DFT results

Task: estimate the DFT-r2SCAN result for Rh₂Sn₂I (I4/mmm).
Answer: net spin moment 0.00 Bohr magnetons per atom

Task: estimate the DFT-r2SCAN result for GdTiTaO6 (P21/c) (remark: the magnetic order is undecided).
Answer: max. atomic moment 6.88 μ_B, magnetic polarization J 0.00 T and energy change from FM to the most stable non-FM ordering -1 meV per magnetic atom